NdVO3 (Pnma) was studied in r2SCAN (remark: 4f moments left out), where its largest atomic moment equals 1.43 μB and its lead of parallel spins over the best other order equals -23.2 meV per magnetic atom.

Within r2SCAN, Mn7C3 (Pnma) is found to have a largest atomic moment of 3.10 μB, a magnetisation of 0.00 T and a size of the spin polarisation at Fermi level of 0.00 %.

Within r2SCAN, YMg4Te6 (P-3m1) (remark: the magnetic order is undecided) is found to have a largest atomic moment of 0.22 μB, a magnetisation of 0.03 T, a size of the spin polarisation at Fermi level of 8 % and a lead of parallel spins over the best other order of 0.0 meV per magnetic atom.

CoPt4 (I4/mmm) was studied in PBEsol, where its largest atomic moment equals 1.97 μB, its magnetisation equals 0.00 T, its size of the spin polarisation at Fermi level equals 0.00 % and its lead of parallel spins over the best other order equals -5 meV per magnetic atom.

Within r²SCAN+U, Mn2Si2O5(TeO3) (Cm) is found to have a largest atomic moment of 4.08 μB, a magnetisation of 0.00 T and a lead of parallel spins over the best other order of -51 meV per magnetic atom.

Within r2SCAN, Cu11MnSiO4(PO4)3 (Pm) is found to have a largest atomic moment of 3.99 μB, a magnetisation of 0.00 T and a lead of parallel spins over the best other order of -3 meV per magnetic atom.

Zr6GeSi (P-4) was studied in r2SCAN (remark: the magnetic order is undecided), where its largest atomic moment equals 0.08 μB, its magnetisation equals 0.03 T, its size of the spin polarisation at Fermi level equals 6 % and its lead of parallel spins over the best other order equals 0.0 meV per magnetic atom.

Within r2SCAN, Ca9Fe2N8 (C2/m) is found to have a largest atomic moment of 1.60 μB, a magnetisation of 0.00 T and a lead of parallel spins over the best other order of -60 meV per magnetic atom.

FeGa (Pnma) was studied in r2SCAN (remark: the magnetic order is undecided), where its largest atomic moment equals 2.64 μB, its magnetisation equals 1.10 T, its size of the spin polarisation at Fermi level equals 47 % and its lead of parallel spins over the best other order equals 1 meV per magnetic atom.

Sm2FeRh5B2 (P4/mbm) was studied in r2SCAN (remark: 4f moments left out), where its largest atomic moment equals 3.53 μB, its magnetisation equals 0.36 T, its size of the spin polarisation at Fermi level equals 27 % and its lead of parallel spins over the best other order equals 43 meV per magnetic atom.

Within r2SCAN, NaBe6Sc4Si12O36 (P6/m) (remark: the magnetic order is undecided) is found to have a largest atomic moment of 0.12 μB, a magnetisation of 0.02 T and a size of the spin polarisation at Fermi level of 100 %.

Within r2SCAN, Sr8NiFe6RhO24 (Pm-3m) is found to have a largest atomic moment of 3.09 μB, a magnetisation of 0.66 T, a size of the spin polarisation at Fermi level of 39 % and a lead of parallel spins over the best other order of 18.8 meV per magnetic atom.